DFT results

Task: estimate the r²SCAN result for SrAu6Bi2 in Immm.
Answer: distance between nearest gold atoms 2.69 Å, shortest Au–Bi distance 2.87 Å and shortest Sr–Au distance 3.12 Å